Computed values

With r2SCAN+rVV10, we obtain for a surface Si atom (bonded to 2 Si and Ge, and to Cl of the adsorbate; 0.7 Å below the adsorbate-free surface's top heavy atom) beside intact adsorbed HfCl4 on bare Si0.5Ge0.5(100) in the p(2×2) buckled-dimer reconstruction (coverage 0.82 × 10¹⁴ cm⁻²) (remark: one random arrangement of the alloy) a shortest Si–Si bond of 2.34 Å, a longest Si–Si bond length of 2.35 Å, a Si–Ge bond length of 2.47 Å and a Si–Cl(ads) bond length of 2.31 Å.